First-principles data

r²SCAN with HSE06 band edges run on Na2PtSe2 (space group Cmc21), Br on Se's site, site 4a at 0 0.22 0.5 finished: ZPL energy for hole capture by the 0 charge state = 1.03 eV, Franck-Condon shift d_FC for capture of a hole by a center of charge 0 = 0.54 eV, average phonon energy for hole capture in charge state 0 = 17 meV, lower bound on the HR factor for hole capture at charge 0 = 31.9, crossing-point barrier for nonradiative multiphonon hole capture by the center in charge state 0 = 0.11 eV, PL peak position for radiative hole capture by the 0 charge state = 0.49 eV
r²SCAN+rVV10 run on Ba₄RhAuZn₂ (space group P-6m2), (0001) surface plane, Ba termination above RhZn finished: WF = 2.49 eV
r2SCAN run on dysprosium aluminate (space group Pnma), (110) surface plane, O termination above a half-occupied layer of O and Dy (remark: 4f levels left out) finished: computed E_g(surface) = 4.58 eV
r2SCAN run on CeZnIn (space group P6₃/mmc), (10-10) surface plane, ZnIn termination above 2 Ce finished: μ_loc (topmost Ce atoms) = 1.23 μ_B
r2SCAN run on LaNiBi (space group F-43m), (111) surface plane, La termination above Ni finished: WF = 2.40 eV
r2SCAN run on Cu0.333Ag2.667AsS4 (space group Pmn21), random alloy finished: average Cu–S nearest-neighbor distance = 2.31 angstrom, average Ag–S nearest-neighbor distance = 2.55 angstrom
r2SCAN run on Ti1.5V1.5B4 (space group Immm), random alloy finished: volume = 9.0 A^3/atom
r²SCAN with HSE06 band edges run on NaTa₃O₈ (space group Ibam), Ta-site vacancy, 8j, frac. coords. 0.24 0.26 0 (remark: further charges may be stable) finished: no. of unpaired electrons for defect charge +3 = 0.00, no. of unpaired electrons for defect charge +2 = 1, no. of unpaired electrons for defect charge 0 = 1, no. of unpaired electrons for defect charge -1 = 0.00, no. of unpaired electrons for defect charge -5 = 0.00
r2SCAN run on titanium aluminum carbide 312 MAX phase, (0001) surface plane, Ti termination above C and, on the other side, Al termination above Ti finished: surface energy averaged over both terminations = 2.12 J/m^2, half the trace of the mean surface stress tensor (tensile positive) = 1.3 N/m
r²SCAN+rVV10 with HSE06 band edges run on O1-NiO2 (space group P-3m1), Cl on O's site, in equilibrium with the phases into which the crystal would decompose finished: formation energy at the VBM for charge state +1 = 0.83 eV, formation energy at the VBM for charge state 0 = 2.50 eV, formation energy at the VBM for charge state -1 = 4.61 eV
r²SCAN+rVV10 run on BaSr₂Zn₂Ga₂ (space group R-3m) finished: volume = 31.5 A^3/atom
r²SCAN with HSE06 band edges run on Cs(NH₃)NH₂ (space group Pnma), K incorporated on the Cs sublattice finished: donor level (+/0) above E_v = 0.89 eV, donor level (+/0) below E_c = 3.04 eV
HSE06 run on 3C-silicon carbide, Gaᵢ diffusion, q=+3 (remark: this method missed its lab check) finished: 3D migration barrier = 2.81 eV
r²SCAN+rVV10 run on Nb₃PoI₇ (space group P3m1) finished: energy above the hull (EAH) = 0.0 meV per atom, cohesive energy (E_coh) = 3.62 eV atom⁻¹, theoretical density = 6.35 g/cm3, heat of formation with spin-orbit effects included = -0.595 eV atom⁻¹
r²SCAN with HSE06 band edges run on zinc oxysulfate (space group P2₁/m), Cu incorporated on the Zn sublattice, lattice site 2a (0 0 0), growth environment most favourable for its incorporation finished: formation energy with the Fermi level at midgap = 0.21 eV
r2SCAN run on rhombohedral lithium tantalate, Zrᵢ diffusion, q=+4 (remark: The r2SCAN search in the smaller supercell gave a path whose top lies 0.2 eV above this path's highest saddle in that same cell; In r2SCAN the search met a form with two or more host atoms on other elements' sites, 1.7 eV under the path's top) finished: 3D migration barrier = 4.24 eV